Simulation summary

Crystal; Space group; Case; Functional; Calculated band gap [eV]
MnIrCoPb; F-43m; at 12 GPa; HSE; 0.0